Computed values

Task: estimate the DFT (PBE) result for Ti₆BSi₂ in #189 (+1.5% [1-100]/[0001] shear strain).
Answer: density of states at the Fermi level 0.608 states/eV per atom, energy relative to the unstrained cell 1.218 meV/atom and shear stress 1.768 GPa

Q: What does MACE-MPA-0 (machine-learned potential) give for Co₂PtNi₅ in #65?
A: The energy of formation is -0.01 eV/atom.

Q: What does DFT (PBEsol) give for Fe₂CoNi₃B₆ in #38 (-1.5% equibiaxial strain in (010))?
A: The density of states within about 0.4 eV of the Fermi level is 0.495 states/eV per atom, the spin polarisation near the Fermi level is -12.67 %, the largest spin moment on one atom is 0.989 μB, the energy relative to the unstrained cell is 4.491 meV/atom and the mean in-plane stress, positive in tension is -6.151 GPa.

Task: estimate the DFT (PBEsol) result for FeCo₃Ni in #160.
Answer: energy of formation 0.03 eV/atom